DFT results

## aluminum at the Σ11 (113)[1-10] symmetric tilt boundary of body-centered cubic Mo, substitutional at a Mo site 3.8 Å from the GB plane, one solute per 0.99 nm²
DFT-r2SCAN results
remark: this method missed its lab check
segregation energy from a substitutional site in bulk Mo (negative if bound): -0.03 eV